DFT results

- dried a-SiO2 substrate with strained Si exposed at the surface and free OH at 1.4 groups/nm², reaction O-H* + HfCl4 → O-HfCl3* + HCl at a full inhibitor layer of aniline (bound by aniline → C6H6N* + H*; 1.4 per nm²), 1.45 nm² cell, gas at 10 Pa: transition-state theory on ωB97M-V//r2SCAN+rVV10 (remark: not checked against measurements; one patch of a glass that a learned potential made; the slab has a lower form; with estimated vibrations) Arrhenius activation energy of the reaction from the adsorbed state at 250 °C 0.71 eV, log10(k/s⁻¹) from the adsorbed state at 250 °C 6.3, log10 of the reverse rate constant in s⁻¹ at 250 °C 7.7, EA (Arrhenius) for volatile product desorption at 250 °C 0.45 eV, lg(k_des/s⁻¹) for gaseous product desorption, T = 250 °C 11.0, base-10 logarithm of the reactive sticking coefficient, 250 °C 0.0